According to HSE06 with spin-orbit coupling, the yttrium gallium carbide Y3GaC (Pm-3m, no. 221) has an E_g (HSE06+SOC) of 0.00 eV and a topological gap (HSE06) of 0.00 eV.
According to DD-r2SCANH with spin-orbit coupling, BeSiAs2 (P-4m2) has a theoretical E_g of 1.33 eV.
At the the Bethe-Salpeter equation (on r2SCAN's bands, from G0W0's gap) level, Na2(BF4)(BH4) (C2) shows a theoretical energy of the lowest optically active exciton (with E_g from G0W0) of 8.88 eV.
At the r2SCAN, of the electrons alone, at long wavelengths level, InI (indium(I) iodide) (Cmcm, no. 63) shows a double refraction of 0.269 and a refractive index n of 3.017.